Calculated properties

| Crystal | System | Functional | Remark | Binding energy (positive if bound) relative to a free S atom (charge +2 before and after) [eV] | Binding energy (positive if bound) relative to a free S atom (Fermi level at mid-gap of amorphous InGaZnO4) [eV] |
|---|---|---|---|---|---|
| oxygen vacancy with incorporated sulfur near the interface between amorphous SiO2 and the amorphous InGaZnO4 beneath it | 0.3 Å into the amorphous SiO2 from interface 1 | HISS | one site in one model; a nearby site is lower; a lower state of another sort isn't counted; includes a wider rearrangement of the stack; its depth differs with its charge; not checked against measurements | 1.98 | 1.98 |